Computed values

When Rh<sub>C</sub> in 4H-SiC (4H, C(k) site, q = +1, defect concentration 1×10²⁰ cm⁻³, free-carrier scattering neglected) is calculated with HSE06 (partly with r²SCAN force constants) + T-matrix and Boltzmann transport (remark: the same calculation in r2SCAN missed its lab check on dopants that give free carriers; the defect's scattering is probably a little low; from a small supercell, whose images affect the defect strongly), the phonon thermal conductivity normal to the c-axis at 300 K is 150 W/mK and the c-axis lattice thermal conductivity κ<sub>L</sub> at 300 K is 132 W/mK.
We ran r²SCAN + T-matrix and Boltzmann transport on C<sub>N</sub> in AlN (charge state -1, free-carrier scattering neglected, defect concentration 1 × 10²⁰ cm⁻³, directionally averaged) (remark: this method missed its lab check on dopants that give free carriers; the change in the bonds probably reaches beyond the atoms calculated) and found that its lattice thermal conductivity κ<sub>L</sub> at 300 K in the mass-only approximation for defect scattering is 343 W/mK.
When O<sub>C</sub> in cubic diamond (C) (neutral defect with 2 unpaired electrons) is calculated with PBEsol (partly with r²SCAN force constants) + T-matrix and Boltzmann transport (remark: the same calculation in r2SCAN missed its lab check; leaves out scattering by the defect's spin or reorientation; from a small supercell, whose images affect the defect strongly), the lattice thermal conductivity κ<sub>L</sub> (300 K, 1e17 defects/cm³) is 2300 W/mK, the lattice thermal conductivity at 300 K for a defect concentration of 1 × 10¹⁸ cm⁻³ is 2210 W/mK, the lattice thermal conductivity κ<sub>l</sub> (300 K, 1e19 defects/cm³) is 1690 W/mK, the lattice contribution to the thermal conductivity at 300 K with 1 × 10²⁰ defects per cm³ is 808 W/mK and the lattice thermal conductivity at 300 K for a defect concentration of 1 × 10²¹ cm⁻³ is 314 W/mK.
When Li<sub>Al</sub> in alpha-Al<sub>2</sub>O<sub>3</sub> (charge state -2, free-carrier scattering neglected, defect concentration 1 × 10²⁰ cm⁻³, directionally averaged) is calculated with HSE06 (partly with r²SCAN force constants) + T-matrix and Boltzmann transport (remark: the same calculation in r2SCAN missed its lab check on dopants that give free carriers; the defect's scattering is probably a little low), the phonon thermal conductivity at 300 K with defect-induced force-constant changes but no mass difference is 31.4 W/mK.